{"formula": "amorphous InGaZnO4 of low density (4.75 g/cm³)", "case": "O atom (bonded to 1 In, 1 Ga and 1 Zn at 1.84 to 2.14 Å), defect-free, quenched sample 8", "xc": "HSE06 on r2SCAN geometries", "remark": "such values missed their lab check; a learned potential made the glass", "quadrupole coupling C_Q of ¹⁷O [MHz]": 6.02}